Crystal	Symmetry	Theory	Remark	Magnetic moment [μB per atom]
Li2CaSiO4	I-42m	DFT-r2SCAN	-	0.0
InGaSeS2	Cmc21	DFT-HSE06	-	0.0
CdSbP	I212121, No. 24	HSE06+D3	-	0.0
Tb3CuGeSe7	P63, No. 173	DFT-HSE06	4f moments left out	0.0